monoclinic Ca₂Ir (space group C2/m) by r2SCAN meta-GGA -> states at the Fermi level per eV per atom of its element (Ca 3d) 0.19, states at the Fermi level per eV per atom of its element (Ir 5d) 0.17
rhombohedral YSc₃Ni₄ (space group R3̄m) by r2SCAN meta-GGA -> states at the Fermi level per eV per atom of its element (Y 4d) 0.64, states at the Fermi level per eV per atom of its element (Sc 3d) 0.55, states at the Fermi level per eV per atom of its element (Ni 3d) 0.40
monoclinic Nb₂(PO₄)₃ (space group C2/c) by r2SCAN meta-GGA -> states at the Fermi level per eV per atom of its element (Nb 4d) 0.99, states at the Fermi level per eV per atom of its element (P 3p) 0.041, states at the Fermi level per eV per atom of its element (O 2p) 0.043
W2CoRh5 (space group Amm2) by r2SCAN meta-GGA -> states at the Fermi level per eV per atom of its element (W 5d) 0.34, states at the Fermi level per eV per atom of its element (Co 3d) 0.63, states at the Fermi level per eV per atom of its element (Rh 4d) 0.44
cubic CuBeCr₄S₈ (space group F4̄3m) by r2SCAN meta-GGA -> states at the Fermi level per eV per atom of its element (Cu 3d) 0.75, states at the Fermi level per eV per atom of its element (Cr 3d) 0.40, states at the Fermi level per eV per atom of its element (S 3p) 0.46
tetragonal Ba₂IrPd₃Sn₄ (space group P4̄m2) by r2SCAN meta-GGA -> states at the Fermi level per eV per atom of its element (Ba 5d) 0.49, states at the Fermi level per eV per atom of its element (Ir 5d) 0.72, states at the Fermi level per eV per atom of its element (Pd 4d) 0.25, states at the Fermi level per eV per atom of its element (Sn 5s) 0.050, states at the Fermi level per eV per atom of its element (Sn 5p) 0.55
tetragonal Zr₈Cu₃Ag (space group P4/mmm) by r2SCAN meta-GGA -> states at the Fermi level per eV per atom of its element (Zr 4d) 0.58, states at the Fermi level per eV per atom of its element (Cu 3d) 0.089, states at the Fermi level per eV per atom of its element (Ag 4d) 0.029
Y8GeAs3Te4 (space group R-3m) by r2SCAN+rVV10 -> states at the Fermi level per eV per atom of its element (Y 4d) 0.58, states at the Fermi level per eV per atom of its element (Ge 4s) 0.003, states at the Fermi level per eV per atom of its element (Ge 4p) 0.094, states at the Fermi level per eV per atom of its element (As 4s) 0.004, states at the Fermi level per eV per atom of its element (As 4p) 0.062, states at the Fermi level per eV per atom of its element (Te 5s) 0.003
CuAlOSe (space group P4/nmm) by r2SCAN meta-GGA -> states at the Fermi level per eV per atom of its element (Cu 3d) 0.17, states at the Fermi level per eV per atom of its element (Al 3p) 0.12, states at the Fermi level per eV per atom of its element (O 2p) 0.010, states at the Fermi level per eV per atom of its element (Se 4p) 0.48
rhombohedral Ba₂PdCuAl₆ (space group R3̄m) by r2SCAN meta-GGA -> states at the Fermi level per eV per atom of its element (Ba 5d) 0.32, states at the Fermi level per eV per atom of its element (Pd 4d) 0.090, states at the Fermi level per eV per atom of its element (Cu 3d) 0.094, states at the Fermi level per eV per atom of its element (Al 3p) 0.21
orthorhombic Cu₂NiAl (space group Pmmn) by r2SCAN meta-GGA -> states at the Fermi level per eV per atom of its element (Cu 3d) 0.10, states at the Fermi level per eV per atom of its element (Ni 3d) 0.53, states at the Fermi level per eV per atom of its element (Al 3p) 0.37
monoclinic Mg₆AgIn₃ (space group P2₁/m) by r2SCAN meta-GGA -> states at the Fermi level per eV per atom of its element (Ag 4d) 0.037, states at the Fermi level per eV per atom of its element (In 5s) 0.098, states at the Fermi level per eV per atom of its element (In 5p) 0.42